Calculated properties

## Y2CuZnAs2O2 [P-4m2], +0.8% biaxial strain in the (110) plane
MACE-MPA-0 (machine-learned potential) results
volume: 16.9 Å³/atom

## cubic BaInO3 [Pm-3m, cubic]
DFT (PBEsol) results
density of states within about 0.4 eV of the Fermi level: 0.886 states/eV per atom

## rhombohedral NaRhSe2 [R-3m, rhombohedral]
MACE-MPA-0 (machine-learned potential) results
bulk modulus: 42 GPa

## tetragonal MgCdSi2As4 [I-4, tetragonal]
DFT (r2SCAN) results
computed smallest direct gap: 1.604 eV